DFT results

- p(2×2)-O/Ir(111) (0.25 ML, fcc hollow), Si atom (in H4NSi3; bonded to H and N, and to 2 Ir of the surface) of reacted trisilylamine (split into H4NSi3 (on Ir and O) and 5 × H (on Ir)), coverage 0.98 per nm²: RPBE ΔSCF on r2SCAN+rVV10 geometries (remark: its lab check passed, but had no case like this; other products may be lower) Fermi-referenced Si 2p3/2 XPS binding energy calibrated to a single measured peak 100.53 eV
- amorphous In-Ga-Zn oxide (In:Ga:Zn = 3:1:2), Ga atom (bonded to 4 O; to 5 O without the defect; 2.18 Å from the defect) at an O vacancy (charge +2; the missing O was bonded to 3 In and 1 Ga; nearest metals Ga at 2.2 Å, In at 2.3 Å, In at 2.4 Å, In at 2.5 Å and Zn at 3.2 Å): r2SCAN meta-GGA (remark: such values missed their lab check; a learned potential made the glass; the sign means little, as η is near 1) ⁷¹Ga QCC (C_Q) -13.8 MHz, η (EFG) 0.98
- the gas-phase dissociation MoO(OH)⁺ → Mo(OH)⁺ + O: ωB97M-V//ωB97X-D3(BJ) (remark: not checked against measurements; unsure, as CCSD(T) disagrees) ΔE_diss(0 K) 6.04 eV
- clean Cu(111) surface, tetrakis(dimethylamido)hafnium adsorbed on a full inhibitor layer of 1-octanethiol (bound by OctSH → C8H17S* + ½ H2; 6.1 per nm²), less one molecule per cell,, 1.48 nm² cell: r2SCAN+rVV10 closest Hf···H contact, Hf of the molecule to H of an inhibitor 3.40 angstrom, height of the precursor's Hf relative to the undisturbed layer's topmost non-H atom 3.4 angstrom, total Bader charge of the adsorbed molecule 0.01 e